{"formula": "epsilon1-Cu3Ge", "sg": "Pmmn", "case": "(100) surface, slab: large", "xc": "the study of adsorption in BEEF-vdW (on RPBE's structures)", "Bayesian error estimate σ for the adsorption energy of sulfur (BEEF-vdW) [eV]": 0.14}
{"formula": "Cu6ZnAl3", "sg": "P21/m", "case": "(101) surface", "xc": "the study of adsorption in BEEF-vdW (on RPBE's structures)", "Bayesian error estimate σ for the adsorption energy of sulfur (BEEF-vdW) [eV]": 0.18}
{"formula": "Al5Cu6", "sg": "Cmmm, No. 65", "case": "(111)-oriented surface", "xc": "the study of adsorption in BEEF-vdW (on RPBE's structures)", "Bayesian error estimate σ for the adsorption energy of sulfur (BEEF-vdW) [eV]": 0.22}
{"formula": "Ni2Si3", "sg": "P63/mmc, No. 194", "case": "(0001)-oriented surface, slab: large", "xc": "the study of adsorption in BEEF-vdW (on RPBE's structures)", "Bayesian error estimate σ for the adsorption energy of sulfur (BEEF-vdW) [eV]": 0.13}